First-principles data

Task: estimate the DFT (PBEsol) result for C at the Ga position in 3C-gallium monophosphide (relaxed off-site C configuration, -1 charge state) (remark: from a small supercell, whose images affect the defect strongly).
Answer: carbon–phosphorus separation (3 closest P atoms neighbouring C or its initial position) 1.83 Å, longitudinal force constant between C and each of the 3 nearest P atoms neighboring it or its starting site 11.1 eV/Å², 4th shortest C···P contact distance among P atoms adjacent to C or to its initial position 3.06 Å and stretching constant k(C–P) for the 4th nearest P among atoms neighboring C or its starting site 0.6 eV/Å²

Q: What does hybrid DFT (HSE06) give for C at the In position in zinc blende indium monophosphide [F4̄3m, No. 216] (q = 0, 1 unpaired e⁻, off-site C)?
A: The carbon–phosphorus separation (3 closest P atoms neighbouring C or its initial position) is 1.86 Å, the longitudinal force constant between C and each of the 3 nearest P atoms neighboring it or its starting site is 8.9 eV/Å², the 4th shortest C···P contact distance among P atoms adjacent to C or to its initial position is 3.13 Å and the stretching constant k(C–P) for the 4th nearest P among atoms neighboring C or its starting site is 0.1 eV/Å².